DFT results

ScTcB2 (Pnma) by PBEsol, quasi-harmonic to first order → PBEsol Grüneisen parameter γ at 300 K 1.37, αV BT (300 K, PBEsol) 3.72 MPa/K, coefficient of linear thermal expansion parallel to the a axis at 300 K calculated with PBEsol 6.1 10⁻⁶/K, CTE along b at 300 K (PBEsol) 6.3 10⁻⁶/K, αc (300 K, PBEsol) 5.0 10⁻⁶/K